Calculated properties

DFT-r2SCAN run on amorphous indium zinc oxide with an atomic In:Zn ratio of 1:3, O atom (bonded to 3 In and 1 Zn; 2.53 Å from the defect) at an O vacancy (charge +2; the missing O was bonded to 2 In and 1 Zn; nearest metals In at 2.3 Å, Zn at 2.3 Å, In at 2.7 Å, Zn at 2.8 Å and Zn at 2.9 Å) (remark: not checked against measurements; a learned potential made the glass; without the cell's charged background, about 0.2 eV higher per unit of positive charge; with the core hole its sign may differ) finished: O 1s XPS binding energy shift (initial-state approximation) referenced to the mean of all O sites in the defect-free film = 0.13 eV, change in the atom's initial-state O 1s binding energy on introducing the defect = 0.38 eV
DFT-r2SCAN run on amorphous InGaZnO_x (In/Ga/Zn molar ratio 4/2/3), O atom (bonded to 1 In, 2 Ga and 1 Zn; to 1 In and 2 Ga without the defect; 3.50 Å from the defect) at interstitial H (charge +1; as a hydroxyl; nearest metals Zn at 2.5 Å, Zn at 2.5 Å, In at 2.5 Å, Ga at 2.8 Å and Ga at 2.8 Å) (remark: such values missed their lab check; a learned potential made the glass) finished: NQCC C_Q for ¹⁷O = 3.33 MHz, EFG asymmetry parameter η = 0.35
RPBE//rev-vdW-DF2 run on reaction Ru(tmm)(CO)3* + O* → Ru(CH2C(CH)CH2)(CO)3* + OH* on Ru(0001), tmm: trimethylenemethane (remark: this method puts whole depositions too far uphill; a ligand is bound by another atom than usual) finished: surface reaction energy ΔE, each adsorbate in its own cell = 0.09 eV
r²SCAN+rVV10 run on Pca2₁ HfO₂ with 3.12% Mg on cation sites, compensated by vacancies on 1.56% of O sites, (111) film at -3% biaxial strain, one quasi-random Hf31MgO63 cell, uniform polarization reversal with oxygen crossing the cation planes, through Pbcm finished: volume per cation site at the transition state = 31.57 Å^3, theoretical bandgap energy (at the transition state) = 4.05 eV
r²SCAN+rVV10 run on bare (100) facet of MnO, reaction Mn* + 2 Hacac(g) → Mn vacancy holding 2 H + Mn(acac)2(g) at a top Mn atom (originally bonded to 5 O), 1.35 nm² cell (remark: this method missed its lab check on which materials etch) finished: energy of the overall reaction per atom removed = -0.25 eV
optB88-vdW//rev-vdW-DF2 run on TaNI₄ adsorbed on (10-11)-oriented ε-TaN terminated by nitrogen atoms (remark: the same calculation in rev-vdW-DF2 missed its lab check) finished: formation energy w.r.t. Ta(s) + HI(g) + NH₃(g) + H₂(g) = -9.39 eV
DD-PBE0 on HSE06 geometries run on beta-Ga₂O₃, pair made of a F-for-O substitution and a N-for-O substitution, charge +1, spin 1/2, on the O site with 3 Ga at a mean 1.91 Å and the O site with 3 Ga at a mean 1.87 Å, about C1 symmetry, nucleus: O with 3 Ga at 1.80 to 1.97 Å, 2.88 Å from the atom with the most spin finished: isotropic hyperfine parameter a for ¹⁷O = -7.53 MHz, electron–nuclear dipolar coupling constant T for ¹⁷O (A∥ = A_iso + 2T) = -4.87 MHz, eQV_zz/h at the ¹⁷O nucleus = 6.18 MHz, spin-up minus spin-down electron count in the atom's Voronoi cell = 0.027 electrons
rev-vdW-DF2//r²SCAN+rVV10 run on a-Ta₂O₅ with a surface OH coverage of 4.7 per nm², reaction O-H* + Ru(EtCp)2 → O-Ru(EtCp)* + EtCpH (Ru(EtCp)2 = bis(ethylcyclopentadienyl)ruthenium) at a full inhibitor layer of acetylacetone (enol) (bound by Hacac + OH* → C5H7O2* + H2O; 3.1 per nm²), less one molecule per cell,, 1.27 nm² cell (remark: not checked against measurements; one patch of a glass that a learned potential made; the slab has a lower form) finished: reaction energy before product desorption, relative to the separated reactants = 0.32 eV, E(separated products) − E(separated reactants) = 1.63 eV